Q: What does DFT (LDA) give for a (110) film of TiNbO4 (about 7 Å thick ({100} on the underlying tetragonal axes), with Se for the outermost O)?
A: The work function is 5.5 eV.

Task: estimate the DFT (LDA) result for a (010)-oriented surface of V$_5$Ir (space group Cmmm, orthorhombic) (12.5 Å film).
Answer: work function 4.4 eV

Q: What does HSE12s give for a (100)-oriented surface of Nb$_3$Rh$_7$ (space group C2/m, monoclinic) (6.9 Å film)?
A: The work function is 3.9 eV.

Task: estimate the DFT (r2SCAN) result for a (110)-oriented surface of Ba$_2$CaFeO$_6$ (space group Fm$\bar{3}$m, cubic) (5.8 Å film).
Answer: work function 4.7 eV

Q: What does optPBE-vdW give for a (11$\bar{2}$0)-cut slab of NiSnBi (about 8 Å thick (on the ordered crystal's own axes), with Sb for the outermost Sn)?
A: The work function is 4.4 eV.

Q: What does hybrid DFT (HSE06) give for a (100)-oriented surface of Au$_2$In$_2$Bi (space group Cmc2$_1$, orthorhombic) (8.6 Å film)?
A: The work function is 4.2 eV.

Task: estimate the HSE12s result for a (100) film of Fe2CoPdNi2 (about 11 Å thick (on the ordered crystal's own axes), with Mn for the outermost Ni).
Answer: work function 3.8 eV

Task: estimate the r²SCAN+D3(BJ) result for a (10$\bar{1}$0)-oriented surface of Mg$_3$Y$_3$Rh$_2$Zn (space group P$\bar{6}$2m, hexagonal) (12.8 Å film).
Answer: work function 3.1 eV

Q: What does hybrid DFT (HSE06) give for a (11$\bar{2}$0)-oriented surface of CoPt$_2$Cu (space group R3m, rhombohedral) (5.3 Å film)?
A: The work function is 5.0 eV.

Task: estimate the DFT-PBEsol result for a (010)-cut slab of PtPd$_4$Bi (about 8 Å thick (on the ordered crystal's own axes), with Zn for the outermost Pd).
Answer: work function 4.2 eV

Task: estimate the hybrid DFT (HSE06) result for a (10$\bar{1}$0)-cut slab of Zr$_6$AlAs$_2$ (about 13 Å thick (on the ordered crystal's own axes), with Hf for the outermost Zr).
Answer: work function 3.5 eV

Task: estimate the hybrid DFT (HSE06) result for a (100)-oriented surface of BiTeS$_2$O (space group P4/nmm, tetragonal) (11.8 Å film).
Answer: work function 4.9 eV

Q: What does DFT-PBEsol give for a (010)-oriented surface of Y$_6$Rh$_5$Pd (space group Cmmm, orthorhombic) (21.5 Å film)?
A: The work function is 3.6 eV.

Task: estimate the hybrid DFT (HSE06) result for a (010)-oriented surface of PtPdTe$_2$Se$_2$ (space group P2$_1$/c, monoclinic) (13.0 Å film).
Answer: work function 5.0 eV

Task: estimate the SOGGA result for a (11$\bar{2}$0)-oriented surface of Pt$_2$NiAgAl$_6$ (space group P3m1, trigonal) (8.4 Å film).
Answer: work function 4.7 eV

Q: What does optB88-vdW give for a (100)-oriented surface of Sr$_3$Cu$_2$Ga$_7$ (space group C2/m, monoclinic) (13.7 Å film)?
A: The work function is 2.8 eV.